Calculated properties

Q: What does PBEsol give for cubic HfAuZn$_{2}$ (F$\bar{4}$3m, cubic)?
A: The ΔE$_{f}$ is -0.31 eV atom⁻¹.